tetragonal V$_5$RuGe$_2$ (vanadium ruthenium germanide) [P$\bar{4}$m2, tetragonal] | HSE06 (remark: without LO-TO splitting) | ω$_{max}$(Γ) 313 cm-1
Mg3LuAl2N3O3 [C2/m] | SevenNet-0 (machine-learned potential) (remark: without LO-TO splitting) | ω$_{max}$(Γ) 680 cm-1
tetragonal NiPdSi$_2$ (nickel palladium silicide) [P4mm, tetragonal] | PBEsol (remark: without LO-TO splitting) | ω$_{max}$(Γ) 391 cm-1
monoclinic intermetallic Mg$_3$Y$_2$Co$_2$ [C2/m, monoclinic] | MACE-MPA-0 (machine-learned potential) (remark: without LO-TO splitting) | ω$_{max}$(Γ) 248 cm-1